First-principles data

Calculations on Sn₂ZrPb₃O₉ in Cmmm with DFT (PBEsol) yield an atomic volume of 13.8 A^3/atom. With DFT (PBE), we obtain for ordered Na₀.₅Li₀.₅ScS₂ in P4/mmm an atomic volume of 18.4 A^3/atom. With DFT (r2SCAN), we obtain for Zr₂CSe MAX phase in P6₃/mmc an atomic volume of 16.5 A^3/atom. Calculations on CuPt-ordered In₀.₅Ga₀.₅Sb (+1.2% uniaxial strain parallel to [0001]) with SevenNet-0 (machine-learned potential) yield an atomic volume of 33.4 A^3/atom.